Calculated properties

Zr5Fe4Au [P4/mmm]
functional: r²SCAN
density of states at the Fermi level: 0.75 per eV per atom